Calculated properties

cubic SrVO3 in Pm-3m was studied in r²SCAN+U, where its minimum vanadium–oxygen bond distance d_min equals 1.92 Å and its minimum strontium–oxygen bond distance d_min equals 2.72 Å.